First-principles data

| crystal | space group | case | method | remark | result |
|---|---|---|---|---|---|
| m-HfO₂ | - | (Y_Hf–W_Hf) defect complex, 0 charge state, S = 1/2, symmetry close to C1 | HSE06 | - | N↑ − N↓ summed over all Hf atoms 0.03 electrons; N↑ − N↓ summed over all O atoms 0.21 electrons; N↑ − N↓ summed over all W atoms 0.76 electrons; N↑ − N↓ summed over all Y atoms 0.00 electrons |
| amorphous In-Ga-Zn-O (In:Ga:Zn = 3:1:1) | - | Ga atom (neighbours O at 1.81, 1.83, 1.86 and 1.88 Å; nearest metal Zn at 3.01 Å), undefected host, quenched structure no. 8 | r²SCAN | not checked against measurements; a learned potential made the glass | Ga 1s binding energy shift in the initial-state approximation, relative to the Ga mean in the pristine film -0.38 eV |
| clean GaAs(110) surface | - | etch step ClF3(g) → ClF (on 1 As) + 2 F (each on 1 Ga) (ClF3 breaking its Cl-F bond), periodic slab with a lateral area of 1.35 nm² | r2SCAN+rVV10 | a lower product lies off this path | ZPE correction to the reaction energy (separated reactants → product) -0.01 eV |
| wurtzite AlN with Mg on 8.33% of the cation sites and Zr on 8.33% of the cation sites | - | (0001) film at -1% biaxial strain, one quasi-random Al40Mg4Zr4N48 cell | r2SCAN+rVV10 | - | average AIM (Bader) charge of Zr 2.29 e |
| amorphous ternary oxide containing gallium and zinc in a mole ratio of 5 to 1 | - | Ga atom (bonded to 4 O; 2.61 Å from the defect) at an O vacancy with one H 3.9 Å away (charge +1; as H on metal; the missing O was bonded to 3 Ga; the metals nearest to the vacant site are Ga at 1.8 Å, Ga at 2.1 Å, Ga at 2.4 Å, Ga at 2.9 Å and Ga at 3.2 Å) | r²SCAN | such values missed their lab check; a learned potential made the glass | ⁷¹Ga quadrupole coupling constant (C_Q) 21.5 MHz; η (EFG) 0.84 |
| Nb substituting for one Si atom at a depth of 5.6 Å in Si-terminated ZrSi₂(021) | - | lattice constants c < a < b, Nb shifts off the site in the relaxed structure | RPBE on rescaled rev-vdW-DF2 geometries | the same calculation in rev-vdW-DF2 missed its lab check on pure metals | Nb_Si defect formation energy with chemical potentials from solid Nb and solid Si 1.61 eV |
| the reaction Ir(cod)(Cp)* → Ir(cyclo[CCHCHCHCH])(cod)* + H* on Ir(100) | - | cod: 1,5-cyclooctadiene | rev-vdW-DF2 | - | C–H distance in the transition state, breaking bond 1.36 Å; modulus of the imaginary harmonic frequency of the transition structure on a rigid slab 323 cm^-1; net adsorbate charge at the transition state from Bader analysis 0.36 e; zero-point energy contribution to the forward activation barrier -0.09 eV |
| Si dangling bond back-bonded to three N atoms near the Si₃N₄/GaN(1-100) interface | - | z = 5.0 Å into amorphous Si₃N₄, with z = 0 at interface 2 | HISS | one site in one model; the same calculation in HSE06 missed its lab check | +1/-1 CTL relative to the GaN VBM 3.85 eV |
| a-Al₂O₃ with OH coverage of 7.2 nm⁻² | - | Zr atom (in C8H25N4Zr; bonded to 4 N, and to 2 O of the surface) of reacted Zr(NMe2)4 (turned into C8H25N4Zr (with H from the slab, on O)), adsorbed at a surface density of 0.45 × 10¹⁴ per cm² | r2SCAN ΔSCF on r2SCAN+rVV10 geometries | its lab check passed, but had no case like this; one small patch, and a learned potential made the glass; the surface is metastable, as it has a lower form; its calibration, in a metal, may not carry over; other products may be lower; less sure for a transition metal in a compound | BE(Zr 3d5/2) relative to E_vac of the surface prior to adsorption (single-line experimental calibration) 185.37 eV |
| amorphous ternary oxide containing indium and gallium in a mole ratio of 2 to 1 | - | In atom (bonded to 5 O; 2.93 Å from the defect) at an O vacancy holding two H (charge +2; as one H on metal and a hydroxyl; the missing O was bonded to 1 In and 2 Ga; nearest metals Ga at 2.0 Å, Ga at 2.1 Å, In at 2.4 Å, In at 3.0 Å and Ga at 3.7 Å) | r²SCAN | such values missed their lab check, which had only other elements; a learned potential made the glass | ¹¹⁵In quadrupolar coupling constant C_Q 163 MHz; η (EFG) 0.79 |
| amorphous In-Ga-Zn-O (In:Ga:Zn = 1:1:4) | - | Ga atom (bonded to 4 O; 3.71 Å from the defect) at an O vacancy (charge 0; the missing O was bonded to 1 Ga and 2 Zn; nearest metals Ga at 1.5 Å, Zn at 1.7 Å, Zn at 2.2 Å, Zn at 3.1 Å and Zn at 3.2 Å) | r²SCAN | not checked against measurements; a learned potential made the glass; with the core hole its sign may differ | Ga 1s binding energy shift in the initial-state approximation, relative to the Ga mean in the pristine film 0.29 eV; Ga 1s binding energy shift in the initial-state approximation, relative to the same atom without the defect 0.12 eV |
| wet-etch step in which aqueous F⁻ breaks the Hf-N bond of HfF₃-NH₂ (a surface cluster model of surface-oxidized hafnium nitride) | - | with 3 extra explicit water molecules and 1 M etchant, route where the new group first attaches to the metal | DLPNO-CCSD(T)/CBS//B3LYP-D4 plus ωB97M-V/SMD solvation | this method missed its lab check; the metal has fewer neighbors than in many solids, so may react far more easily than its film; the metal may hold too few waters; ωB97M-V's barriers on metals are below measured ones | Gibbs free energy barrier at 25 °C (largest rise from the reactants or any preceding minimum) 54.3 kJ mol⁻¹; log₁₀(k_TST/s⁻¹) per bond (25 °C, [etchant] = 1 M) 3.3 |
| bare Nb(110) substrate | - | ordered monolayer of the carboxylic acid C11H5F17O2 (R-COOH → RCOO* + ½ H2, R = 1H,1H,2H,2H-perfluorodecyl), coverage 3.72 molecules nm⁻², 2 per surface cell | BEEF-vdW on rev-vdW-DF2 geometries | not checked against measurements; a carboxylate has bent over, and binds through its carbon too | SAM formation energy per molecule vs the unfunctionalized surface and gas-phase precursor (negative if exothermic) -3.57 eV |
| OH/NH-terminated β-Si₃N₄(0001) with 6.0 OH nm⁻² and 6.0 NH nm⁻² | - | C atom (in C12H33N4Zr; bonded to 3 H and N; C-N 1.44 Å; one of 3 alike) of reacted Zr(NEtMe)4 (turned into C12H33N4Zr (with H from the slab, on O)), adsorbed at a surface density of 0.67 × 10¹⁴ per cm² | HSE06 ΔSCF on r2SCAN+rVV10 geometries | not checked against measurements; the surface is metastable, as it has a lower form; other products may be lower | C 1s core-level binding-energy shift relative to C bonded to 3 H and N in gaseous Zr(NEtMe)4, averaged over 4 such atoms -0.06 eV |
| vacancy on the Si site near the SiO₂-on-4H-SiC(1-100) interface | - | 1.1 Å into 4H-SiC from interface 2, site bonded to 3 C + 1 O | r²SCAN | one site in one model; shallow levels aren't counted; the defect moves or rebonds away from this site; includes a wider rearrangement of the stack; its rebonding leaves an atom further out short of a bond; a broken-symmetry spin state | trap charge state in equilibrium with EF at Ev of 4H-SiC 2 e; lowest-formation-energy charge state at the 4H-SiC conduction band minimum -3 e |
| V_O–H pair near the monoclinic HfO₂(001)/amorphous SiO₂ heterointerface | - | d = 0.5 Å from interface 2 into m-HfO₂ | TASK | one site in one model; shallow levels aren't counted; the passivant doesn't stay bonded at the defect; includes a wider rearrangement of the stack; its depth differs with its charge | favored charge state at EF = EV of monoclinic HfO₂ 3 e; stable q for EF = CBM of monoclinic HfO₂ -1 e |
| diamond cubic Si | Fd-3m | Au on Si's site next to Ga on Si's site, net spin 1 μB at charge -1 and 0 μB at charge -2 | DD-r2SCAN | - | ΔQ (-1/-2) 2.21 amu^½ Å; largest atom displacement on changing charge state, -1/-2 0.11 Å |
| clean GaN(10-10) | - | C atom (bonded to 3 H and Si; one of 3 alike) of intact adsorbed SiMe3Cl, adsorbed at a surface density of 1.01 × 10¹⁴ per cm² | r2SCAN on r2SCAN+rVV10 geometries | at best metastable, as a reacted form is lower | Bader atomic charge q(C) in the electronic ground state -0.83 e; q_Bader(C) with the core hole (hole charge included) -1.44 e; screening electrons gained by the adsorbate with the core hole (Bader count, which overstates charge transfer) 0.10; max–min spread in initial-state C 1s chemical shifts among like atoms 0.31 eV |
| 4H-SiC(0001):OH, with a 1:1 ratio of OH to top-layer Si atoms | - | ordered monolayer of the aminosilane C16H34F3NSi (O-H* + R-SiMe2(NMe2) → O-SiMe2R* + HNMe2, R = 12,12,12-trifluorododecyl), coverage 3.05 molecules nm⁻², 1 per surface cell | BEEF-vdW on rev-vdW-DF2 geometries | not checked against measurements; on the hexagonally stacked one of this polytype's two terraces; the reference surface relaxed to a lower form | SAM formation energy per molecule vs the unfunctionalized surface and gas-phase precursor (negative if exothermic) -0.62 eV |
| amorphous In-Ga-Zn-O (In:Ga:Zn = 10:1:1) | - | In atom (bonded to 5 O at 2.04 to 2.15 Å), undefected host, quenched structure no. 5 | HSE06 on r2SCAN geometries | such values missed their lab check, which had only other elements; a learned potential made the glass | ¹¹⁵In quadrupolar coupling constant C_Q 175 MHz |
| HfC | Fm-3m | Cd migration by the vacancy mechanism, on Hf's site, paired with a vacancy of Hf | PBEsol on r2SCAN geometries | not checked against measurements; a lower resting form isn't counted; a lower path may be missing; activation energies built on it missed their lab check | migration energy for three-dimensional diffusion 3.88 eV; E_saddle,max (solute hops) − E_min (solute–vacancy pair) 3.49 eV |
| α-cristobalite SiO2(101) with 4.9 NH2 per nm² | - | etch step (*O)SiF3 + HF(g) → *OH + SiF4(g) (HF breaking the last Si-O back bond; once the site has reacted with 2 HF), 1.63 nm² cell | RPBE//r2SCAN+rVV10 | not checked against measurements; the surface is metastable, as it has a lower form | energy of adsorption before reaction (negative = favourable) -0.45 eV; ΔE (separated reactants → separated products) -0.25 eV; reaction energy from separated reactants to separated products at the most favorable site found -0.45 eV; final-state energy relative to the separated reactants (products still adsorbed) -0.07 eV |
| clean AlN(10-10) surface | - | ordered monolayer of the phosphonic acid C6H2F5O3P (R-PO(OH)2 → RPO3H* + H*, R = pentafluorophenyl, H* on a surface anion), coverage 2.59 molecules nm⁻², 2 per surface cell | rev-vdW-DF2 | not checked against measurements; protons moved, so the layer isn't quite the equation's product | SAM formation energy per molecule vs the unfunctionalized surface and gas-phase precursor (negative if exothermic) -6.74 eV; area-normalized reaction energy with respect to the uncoated substrate and the vapor (negative values favorable) -17.5 eV/nm² |
| non-crystalline GeSe | - | reaction Ge-Ge + NH3 → Ge-NH2 + H-Ge of one molecule with one Ge-Ge bond, at one 2.5 Å bond picked for a low transition state and for a low product, with the attacked Ge bonded to 3 Se and 1 Ge, and the leaving Ge to 4 Ge at angles of 82°, 107° and 112° to the bond, at the transition state | r2SCAN+rVV10 | a learned potential made the glass | net atomic charge on the attacked Ge (Bader) 1.25 e; Bader charge on the leaving Ge atom 0.12 e; Bader effective charge of the N atom originating from the molecule -1.32 e; QTAIM charge of the transferred H atom 0.04 e |